* gaseous Fe(dmbd), name: (2,3-dimethylbutadiene)iron: B2GP-PLYP-D3(BJ)//ωB97X-D3(BJ) (remark: not checked against measurements; a ground state's spin is unsure; the ion may have a lower form) adiabatic electron affinity 0.55 eV